Calculated properties

r2SCAN meta-GGA gives a Zn atom (neighbours O at 1.92, 1.94, 2.05 and 2.23 Å; nearest metal Zn at 2.90 Å; 2.14 Å from the defect) at an O vacancy (charge +1; the missing O was bonded to 1 In, 1 Ga and 1 Zn; nearest metals Ga at 1.9 Å, In at 2.1 Å, Zn at 2.1 Å, Zn at 3.4 Å and Ga at 3.5 Å) in amorphous In-Ga-Zn oxide (In:Ga:Zn = 1:2:1) (remark: not checked against measurements; a learned potential made the glass; the isotropic part lacks core polarization; this form is never the stable one in HSE06) an isotropic ⁶⁷Zn hyperfine coupling constant of 27.3 MHz, a zinc-67 principal hyperfine parameter A of smallest magnitude of 25.1 MHz, a principal ⁶⁷Zn hyperfine coupling constant of intermediate magnitude of 26.0 MHz and a largest-magnitude principal component of the zinc-67 hyperfine interaction of 31.0 MHz.
r2SCAN meta-GGA gives a Zn atom (neighbours O at 1.94, 1.95 and 2.06 Å; nearest metal Zn at 2.85 Å; 1.8 Å from the defect) at an O vacancy (charge +1; the missing O was bonded to 1 In, 1 Ga and 2 Zn; nearest metals Ga at 1.7 Å, Zn at 1.8 Å, Zn at 2.0 Å, In at 2.6 Å and Zn at 3.3 Å) in non-crystalline In–Ga–Zn oxide with [In]:[Ga]:[Zn] = 5:1:6 (remark: not checked against measurements; a learned potential made the glass; the isotropic part lacks core polarization; this form is never the stable one in HSE06) an isotropic ⁶⁷Zn hyperfine coupling constant of 111 MHz, a zinc-67 principal hyperfine parameter A of smallest magnitude of 102 MHz, a principal ⁶⁷Zn hyperfine coupling constant of intermediate magnitude of 105 MHz and a largest-magnitude principal component of the zinc-67 hyperfine interaction of 126 MHz.
LAK on r²SCAN geometries predicts that a Zn atom (neighbours O at 1.88, 1.90, 2.05 and 2.23 Å; nearest metal Zn at 3.01 Å; 3.4 Å from the defect) at an O vacancy holding one H (charge 0; as H on metal; the missing O was bonded to 2 Ga and 1 Zn; nearest metals Zn at 1.8 Å, Ga at 1.9 Å, Zn at 2.5 Å, Ga at 2.8 Å and Ga at 3.3 Å) in amorphous Ga-Zn oxide (Ga:Zn = 1:1) (remark: not checked against measurements; a learned potential made the glass; the isotropic part lacks core polarization; this form is never the stable one in HSE06) has an isotropic ⁶⁷Zn hyperfine coupling constant of 8.9 MHz, a zinc-67 principal hyperfine parameter A of smallest magnitude of 8.1 MHz, a principal ⁶⁷Zn hyperfine coupling constant of intermediate magnitude of 8.6 MHz and a largest-magnitude principal component of the zinc-67 hyperfine interaction of 10.0 MHz.
LAK on r²SCAN geometries predicts that a Zn atom (neighbours O at 1.92, 1.93 and 1.99 Å; H at 1.73 Å; nearest metal Zn at 2.88 Å; 1.73 Å from the defect) at interstitial H (charge 0; as H on metal; nearest metals Zn at 1.7 Å, Zn at 1.7 Å, Zn at 2.8 Å, Zn at 3.0 Å and Zn at 3.1 Å) in non-crystalline In–Ga–Zn oxide with [In]:[Ga]:[Zn] = 1:3:6 (remark: a learned potential made the glass; the structure isn't a minimum in HSE06; the isotropic part lacks core polarization; this form is never the stable one in HSE06) has an isotropic ⁶⁷Zn hyperfine coupling constant of -23.3 MHz, a zinc-67 principal hyperfine parameter A of smallest magnitude of -12.7 MHz, a principal ⁶⁷Zn hyperfine coupling constant of intermediate magnitude of -26.8 MHz and a largest-magnitude principal component of the zinc-67 hyperfine interaction of -30.4 MHz.
LAK on r²SCAN geometries gives a Zn atom (neighbours O at 1.90, 1.93, 1.99 and 2.00 Å; nearest metal Zn at 2.74 Å; 4.1 Å from the defect) at an O vacancy holding one H (charge 0; as H on metal; the missing O was bonded to 1 Ga and 3 Zn; nearest metals Ga at 1.7 Å, Zn at 2.0 Å, Zn at 2.0 Å, Zn at 2.2 Å and Zn at 3.1 Å) in amorphous Ga-Zn oxide (Ga:Zn = 1:5) (remark: not checked against measurements; a learned potential made the glass; the isotropic part lacks core polarization; this form is never the stable one in HSE06) an isotropic ⁶⁷Zn hyperfine coupling constant of 11.2 MHz, a zinc-67 principal hyperfine parameter A of smallest magnitude of 10.3 MHz, a principal ⁶⁷Zn hyperfine coupling constant of intermediate magnitude of 10.6 MHz and a largest-magnitude principal component of the zinc-67 hyperfine interaction of 12.6 MHz.
r2SCAN meta-GGA gives a Zn atom (neighbours O at 1.87, 1.90, 2.11 and 2.37 Å; nearest metal In at 3.15 Å; 1.92 Å from the defect) at an O vacancy (charge +1; the missing O was bonded to 1 In and 3 Zn; nearest metals In at 1.8 Å, Zn at 1.9 Å, Zn at 2.2 Å, Zn at 2.6 Å and Zn at 3.3 Å) in amorphous In-Zn oxide (In:Zn = 1:1) (remark: not checked against measurements; a learned potential made the glass; it may ionize in a larger cell; the isotropic part lacks core polarization; this form is never the stable one in HSE06) an isotropic ⁶⁷Zn hyperfine coupling constant of 13.0 MHz, a zinc-67 principal hyperfine parameter A of smallest magnitude of 8.4 MHz, a principal ⁶⁷Zn hyperfine coupling constant of intermediate magnitude of 11.1 MHz and a largest-magnitude principal component of the zinc-67 hyperfine interaction of 19.6 MHz.
r2SCAN meta-GGA predicts that a Zn atom (neighbours O at 1.97, 1.99, 2.00 and 2.25 Å; H at 1.75 Å; nearest metal Zn at 2.89 Å; 1.75 Å from the defect) at interstitial H (charge 0; as H on metal; nearest metals Zn at 1.7 Å, Zn at 1.9 Å, In at 2.7 Å, Ga at 3.1 Å and In at 3.3 Å) in non-crystalline In–Ga–Zn oxide with [In]:[Ga]:[Zn] = 3:1:2 (remark: a learned potential made the glass; the structure isn't a minimum in HSE06; the isotropic part lacks core polarization; this form is never the stable one in HSE06) has an isotropic ⁶⁷Zn hyperfine coupling constant of -16.4 MHz, a zinc-67 principal hyperfine parameter A of smallest magnitude of -1.5 MHz, a principal ⁶⁷Zn hyperfine coupling constant of intermediate magnitude of -18.6 MHz and a largest-magnitude principal component of the zinc-67 hyperfine interaction of -29.1 MHz.
HSE06 on r²SCAN geometries predicts that a Zn atom (neighbours O at 1.88, 1.92, 1.96 and 2.02 Å; H at 1.98 Å; nearest metal Zn at 3.04 Å; 1.98 Å from the defect) at interstitial H (charge 0; as H on metal; nearest metals Zn at 2.0 Å, Ga at 2.3 Å, Ga at 2.5 Å, Zn at 2.6 Å and Zn at 2.7 Å) in amorphous-phase InGaZnO<sub>4</sub> (remark: a learned potential made the glass; the structure isn't a minimum in HSE06; the isotropic part lacks core polarization; this form is never the stable one in HSE06) has an isotropic ⁶⁷Zn hyperfine coupling constant of -44.7 MHz, a zinc-67 principal hyperfine parameter A of smallest magnitude of -35.5 MHz, a principal ⁶⁷Zn hyperfine coupling constant of intermediate magnitude of -45.0 MHz and a largest-magnitude principal component of the zinc-67 hyperfine interaction of -53.6 MHz.